## HfSiO4 in I41/amd, interstitial Sn, in the lowest form on its migration path
GGA-PBEsol results
remark: a rival form or path lies close; not checked against measurements
Ω_rel for q = +4 with EF at the valence-band maximum: 18.4 Å^3
relaxation volume in charge state +4 with the Fermi level at the conduction band minimum: 33.0 Å^3

## cubic Al3Sc in Pm-3m, cubic, Ta substituting for Sc at the (111) antiphase boundary, R = 1/2[1-10]
r2SCAN (VASP) results
remark: not checked against measurements; the reference site may not be converged
ΔE_seg (site adjacent to the fault plane, nearest position, negative = segregation favored): -0.492 eV
change in the fault energy per 1% of sites (of the Sc sites, estimated for a dilute random solution): -6.0 mJ/m²